Task: estimate the DFT-HSE06 result for Ga-site Pt in AlGa₃P₄ (P4̄3m) (ordered phase of the alloy).
Answer: luminescence band width at 300 K for capture of an electron by the defect with charge 0 0.26 eV

Task: estimate the DD-RSH-CAM result for Zn-site Nb in MgSe₈Zn₇ (F4̄3m) (chemically ordered alloy, 4b site, 4 Se neighbors, mean bond length 2.47 Å).
Answer: emission FWHM at 300 K for hole capture in charge state 0 0.34 eV

Task: estimate the DFT-HSE06 result for Zr-site Re in O₄SiZr (I4₁/amd).
Answer: luminescence band width at 300 K for capture of an electron by the defect with charge +1 0.91 eV

Task: estimate the DFT-HSE06 result for Bi on Ge's site in cristobalite-like GeSe2 (I-42d) (remark: a charge may not be stable; this method missed its lab check on levels).
Answer: luminescence band width at 300 K for capture of an electron by the defect with charge 0 0.39 eV

Q: What does DD-RSH-CAM give for Pt on Zr's site in HfZrO4 (Cmmm) (remark: a charge may not be stable)?
A: The emission FWHM at 300 K for hole capture in charge state -1 is 0.84 eV.

Task: estimate the DD-RSH-CAM result for Mg-site Rh in sellaite (F₂Mg).
Answer: emission FWHM at 300 K for hole capture in charge state 0 1.01 eV

Task: estimate the DFT-HSE06 result for Zn-site Ba in MgO₂Zn (Pmc2₁) (ordered phase of the alloy).
Answer: luminescence band width at 300 K for capture of an electron by the defect with charge +1 0.60 eV

Q: What does DD-RSH-CAM give for vanadium (V, which isn't a vacancy) on Ga's site in GaAl7N8 (Cm) (an ordered alloy) (remark: this method missed its lab check on levels)?
A: The luminescence band width at 300 K for capture of an electron by the defect with charge +1 is 0.73 eV.

Q: What does DFT-HSE06 give for S-site Bi in S₃SeZn₄ (P4̄3m) (ordered phase of the alloy) (remark: not checked against measurements)?
A: The emission FWHM at 300 K for hole capture in charge state -1 is 0.37 eV.

Task: estimate the DD-RSH-CAM result for Bi on Al's site in ScAl7N8 (Cm) (an ordered alloy, on the 2a site with 4 N neighbours at a mean 1.91 Å).
Answer: luminescence band width at 300 K for capture of an electron by the defect with charge +1 0.57 eV

Task: estimate the DD-RSH-CAM result for As-site I in cubic AsB.
Answer: emission FWHM at 300 K for hole capture in charge state +1 0.30 eV